* rhombohedral magnesium gallium selenide (MgGa2Se4) (R-3m, no. 166): rev-vdW-DF2 heat of formation -0.77 eV per atom
* Rb3Tl3Bi2 (Cmcm): r2SCAN+rVV10 heat of formation -0.33 eV per atom
* orthorhombic N4Ta2Y (Cmcm, no. 63): r²SCAN heat of formation -1.57 eV per atom
* tetragonal BCu2InSe4 (I-4, no. 82): r2SCAN+rVV10 heat of formation -0.34 eV per atom
* TmNiO3 (Pnma): r²SCAN heat of formation -2.59 eV per atom
* orthorhombic Al5Cu5Sr2 (Amm2, no. 38): r²SCAN heat of formation -0.28 eV per atom
* triclinic CuHf16O48Zn15 (P1, no. 1): r²SCAN heat of formation -2.84 eV per atom
* monoclinic Ga4KNa3Se6 (C2/m, no. 12): r2SCAN+rVV10 heat of formation -1.04 eV per atom
* BaNb2O6 (Pmma): r2SCAN+rVV10 heat of formation -3.13 eV per atom
* Heusler Co2GaTa: r²SCAN heat of formation -0.37 eV per atom
* orthorhombic Cu2GaY3 (Cmcm, no. 63): r²SCAN heat of formation -0.38 eV per atom
* rhombohedral Hf7O16Sr2 (R-3, no. 148): r²SCAN heat of formation -3.74 eV per atom
* monoclinic Al4GeO14Si3 (P2, no. 3), spin polarization neglected: r²SCAN heat of formation -2.98 eV per atom
* orthorhombic barium metavanadate (BaV2O6) (Pnma, no. 62): r²SCAN heat of formation -2.81 eV per atom [lab value: BaV2O6 (C222): formation enthalpy -2282 kJ/mol (298 K)]
* monoclinic Cr3Ir7 (C2/m, no. 12), spin polarization neglected: r²SCAN heat of formation -0.09 eV per atom
* monoclinic Ge8RuSn23Te32 (Cm, no. 8): r2SCAN+rVV10 heat of formation -0.18 eV per atom
* Hf3SnO8 (P2): r2SCAN+rVV10 heat of formation -3.35 eV per atom
* orthorhombic AgCuIn2S8Sn2 (Imm2, no. 44): r2SCAN+rVV10 heat of formation -0.58 eV per atom
* orthorhombic B2CoFe (Pmc21, no. 26): r²SCAN heat of formation -0.23 eV per atom
* monoclinic PtV5 (C2/m, no. 12): r²SCAN heat of formation -0.32 eV per atom
* TaVO4 (I41md): HSE06 heat of formation -2.91 eV per atom
* hexagonal Be2Ru (P63/mmc, no. 194): r²SCAN heat of formation -0.34 eV per atom
* tetragonal MgMn2Ni9 (P4/mmm, no. 123): r²SCAN heat of formation -0.14 eV per atom
* triclinic CrGa20O48Sc11 (P1, no. 1): r²SCAN heat of formation -2.64 eV per atom